We ran PBEsol on Hf2Ni4ZnAl (P-3m1) and found that its lattice constant a is 4.042 Å and its lattice constant c is 7.883 Å.